zhangpeishanite (BaClF) by PBE0 -> total magnetic moment per atom 0.00 μB/atom
EuMgF4 (space group Cmcm) by DFT (r2SCAN) -> E_form -3.90 eV/atom